Simulation summary

formula  space group  theory  remark  enthalpy of mixing ΔH_mix from the C2 end members InGa3Al2P6 and InGa3B2P6 [meV atom⁻¹]
InGa3AlBP6  P1  DFT-LDA  doubtful: it includes the strain energy of another functional's geometry  12.50